With BEEF-vdW, we obtain for the (110) surface of BiInCuCo (space group Pmc2₁, #26) (16.1 Å thick layer) a net magnetic moment μ of 0.17 μ_B/atom.
With BEEF-vdW, we obtain for Co2Ni (space group I41/amd) a net magnetic moment μ of 1.29 μ_B/atom.
With r²SCAN, we obtain for a (110)-oriented film of Pt₅Co (film thickness ~8 Å, {100}-oriented with respect to the parent cubic axes, Ir in place of the outermost Co) a net magnetic moment μ of 0.39 μ_B/atom.
With r²SCAN, we obtain for Pd₃Co₄ (space group Immm, #71) a net magnetic moment μ of 1.21 μ_B/atom.
Calculations on CrCsTe₂ (space group C2/m, #12) with WC yield a net magnetic moment μ of 0.75 μ_B/atom.
Calculations on Fe3RuZn12 (space group Amm2) with r²SCAN (remark: not the ground state) yield a net magnetic moment μ of 0.38 μ_B/atom.
Calculations on neodymium(III) bromide (space group Cmcm, #63) with r2SCAN+D3(BJ) yield a net magnetic moment μ of 0.75 μ_B/atom.
Calculations on SnVS₂Se₂ (space group Pm, #6) with r2SCAN+D3(BJ) yield a net magnetic moment μ of 0.17 μ_B/atom.
With PBEsol, we obtain for TmAuSn (space group F-43m) a net magnetic moment μ of 0.51 μ_B/atom.
With HSE06, we obtain for the (100) surface of CaCoNiGe2 (space group I-4m2) (4.0 Å film) a net magnetic moment μ of 0.41 μ_B/atom.
With PBEsol, we obtain for the (010) surface of Pb₂RuKO₆ (space group P2₁/c, #14) (6.3 Å thick layer) a net magnetic moment μ of 0.08 μ_B/atom.
With HSE06, we obtain for the (100) surface of Pd₃Co (space group I4/mmm, #139) (3.8 Å thick layer) a net magnetic moment μ of 0.76 μ_B/atom.